{"compound": "a free-standing (011) film of 3 cation layers cut from monoclinic (P21/c) Hf0.5Zr0.5O2", "system": "Hf and Zr in alternate planes, bare", "method": "one-shot HSE06 on r2SCAN+rVV10 orbitals and geometries", "remark": "not checked against measurements", "surface energy (mean of both faces) [J/m²]": 1.62, "energy relative to the bulk monoclinic (P21/c) phase [meV per cation]": 1264.2}
{"compound": "a free-standing (011) film of 7 cation layers cut from non-polar orthorhombic (Pbcn) HfO2", "system": "indexed on a 4.9 × 5.7 × 5.2 Å cell, bare", "method": "r2SCAN on r2SCAN+rVV10 geometries", "remark": "not checked against measurements", "surface energy (mean of both faces) [J/m²]": 1.85, "energy relative to the bulk monoclinic (P21/c) phase [meV per cation]": 716.2, "energy of the crystal that it was cut from relative to the bulk monoclinic (P21/c) phase [meV per cation]": 92.7, "magnitude of the difference between its faces' vacuum levels [eV]": 0.00}
{"compound": "free-standing (111) slab of nonpolar orthorhombic (Pbcn) ZrO2 with 5 cation layers", "system": "Miller indices referred to a 5.0 × 5.6 × 5.2 Å cell, 2 H2O adsorbed per 48 Å² surface cell on each side", "method": "LDA on r2SCAN+rVV10 geometries", "remark": "the same calculation in r2SCAN+rVV10 missed its lab check; the Pbcn crystal isn't quite a minimum; it may have no barrier to the lower form; only metastable", "surface energy (mean of both faces, relative to the crystal and free H2O at 0 K) [J/m²]": 0.10, "energy change from the bare film (per H2O taken up, negative if favorable) [eV]": -2.032}
{"compound": "a free-standing (110) film of 6 cation layers cut from rock salt (Fm-3m) AlN", "system": "bare", "method": "one-shot HSE06 on r2SCAN+rVV10 orbitals and geometries", "remark": "not checked against measurements", "surface energy (mean of both faces) [J/m²]": 3.50, "energy relative to the bulk wurtzite (P63mc) phase [meV per cation]": 1150.3, "energy of the crystal that it was cut from relative to the bulk wurtzite (P63mc) phase [meV per cation]": 314.4}
{"compound": "RuAl", "space_group": "Pm-3m", "system": "(4 4 -1) surface, unreconstructed, vicinal to (110), lowest-energy edge termination in PBEsol at midway chemical potentials, whose least coordinated atom is Al with 7 neighbours, with 0.5 more Al atoms per period than the crystal and its terraces would have", "method": "DFT-PBEsol", "remark": "not checked against measurements", "surface energy (chemical potentials midway between the pure elements' limits) [J/m²]": 2.54}
{"compound": "hexagonal tantalum disilicide (TaSi2)", "space_group": "P6422, no. 181", "system": "(10-10)-oriented surface, outer planes as cut: Si2/Si/Ta2/Si at depths of 0.0/0.7/1.4/2.2 Å", "method": "rev-vdW-DF2", "remark": "not checked against measurements", "surface energy (at mid-range chemical potentials) [J/m²]": 2.18, "surface energy (Si-poor limit) [J/m²]": 2.25, "surface energy (Si-rich limit) [J/m²]": 2.11}
{"compound": "unsupported (001) thin film of brookite-phase TiO2 with 7 cation layers", "system": "indexing cell: 9.2 × 5.4 × 5.1 Å, adsorbates: none", "method": "r2SCAN on r2SCAN+rVV10 geometries", "remark": "not checked against measurements", "surface energy (mean of both faces) [J/m²]": 1.15, "magnitude of the difference between its faces' vacuum levels [eV]": 0.00}
{"compound": "freestanding corundum-type Al2O3 (α phase, R-3c) nanosheet with (10-10) faces and a thickness of 12 cation layers", "system": "Miller indices referred to a 4.8 × 4.8 × 13.0 Å cell, 3 H2O adsorbed per 62 Å² surface cell on each side", "method": "LDA on r2SCAN+rVV10 geometries", "remark": "the same calculation in r2SCAN+rVV10 missed its lab check", "surface energy (mean of both faces, relative to the crystal and free H2O at 0 K) [J/m²]": 0.67, "energy change from the bare film (per H2O taken up, negative if favorable) [eV]": -2.475}
{"compound": "freestanding corundum-type Ga2O3 (α phase, R-3c) nanosheet with (01-12) faces and a thickness of 8 cation layers", "system": "indexing cell: 5.0 × 5.0 × 13.4 Å, adsorbates: none", "method": "r2SCAN on r2SCAN+rVV10 geometries", "remark": "not checked against measurements", "surface energy (mean of both faces) [J/m²]": 1.54, "energy relative to the bulk β (C2/m) phase [meV per cation]": 347.0, "energy of the crystal that it was cut from relative to the bulk β (C2/m) phase [meV per cation]": 28.6, "magnitude of the difference between its faces' vacuum levels [eV]": 0.00}
{"compound": "a free-standing (101) film of 4 cation layers cut from rutile (P42/mnm) SnO2", "system": "bare", "method": "r2SCAN on r2SCAN+rVV10 geometries", "remark": "not checked against measurements", "surface energy (mean of both faces) [J/m²]": 1.72, "energy relative to the bulk rutile (P42/mnm) phase [meV per cation]": 728.5, "magnitude of the difference between its faces' vacuum levels [eV]": 0.00}
{"compound": "orthorhombic rhodium monosilicide (RhSi)", "space_group": "Pnma, no. 62", "system": "(102)-oriented surface, outer planes as cut: Si/Rh/Rh/Si at depths of 0.0/0.6/1.1/1.7 Å, axes: 5.6 × 3.1 × 6.4 Å", "method": "r2SCAN+rVV10//rev-vdW-DF2", "remark": "not checked against measurements", "surface energy [J/m²]": 2.90}